DFT results

Q: What does HISS give for an O vacancy near the interface of SiO2 on 4H-SiC(11-20) (4.9 Å into the amorphous SiO2 from interface 1, at a site bonded to 2 Si) (remark: one site in one model; not converged with the cell's size; the same calculation in HSE06 missed its lab check)?
A: The thermodynamic transition level ε(+2/0) relative to the 4H-SiC valence band maximum is 1.81 eV.